Simulation summary

When the band of the O-H stretch of OH bonded to Si (one mode per cell) at the reacting site after the step Si-O-H* + HfCl4 → Si-O-HfCl3* + HCl (earlier: SiCl4 binds at O-H and loses Cl as HCl, then H2O replaces the grafted group's Cl with OH, releasing HCl (three times)) on (101)-oriented alpha-cristobalite SiO2 with 4.9 Q3 Si-OH surface sites per nm² (1.6 nm² cell) is calculated with r2SCAN+rVV10 (remark: not checked against measurements; the product may have lower forms), the IR intensity per cell from the dynamic dipole normal to the surface is 41 km/mol.